Computed values

Within DFT-r2SCAN, an interstitial O2 molecule in a-InGaZnO of composition In:Ga:Zn = 4:2:3 (at a site beside a void where it rests at charge -1 as a superoxide ion, with O bonded to Zn at 2.10 Å, Zn at 2.17 Å, and O bonded to Zn at 2.05 Å, Zn at 2.48 Å, Fermi level at the conduction band minimum, against O2 gas) (remark: a learned potential made the glass; not checked against measurements, and a related check on crystals missed; without dispersion; one site in one model; in a larger cell the conduction band may take its electrons) is found to have a ΔEf (charge -2) of 0.32 eV.